Crystal	Method	Result
Cm ScAl<sub>3</sub>N<sub>4</sub>(010) [wurtzite (11-20)] covered by Fd-3m ZnGa<sub>2</sub>O<sub>4</sub>(111)	r2SCAN+rVV10 with HSE06 band edges	VBO (ZnGa<sub>2</sub>O<sub>4</sub> − ScAl<sub>3</sub>N<sub>4</sub>) -1.27 eV; CBO (ZnGa<sub>2</sub>O<sub>4</sub> − ScAl<sub>3</sub>N<sub>4</sub>) -1.89 eV
P-3m1 MgBr<sub>2</sub>(0001) covered by P-4m2 InGaAs<sub>2</sub>(112) [zincblende (110)]	r2SCAN+rVV10 with HSE06 band edges	VBO (InGaAs<sub>2</sub> − MgBr<sub>2</sub>) 2.98 eV; CBO (InGaAs<sub>2</sub> − MgBr<sub>2</sub>) -1.92 eV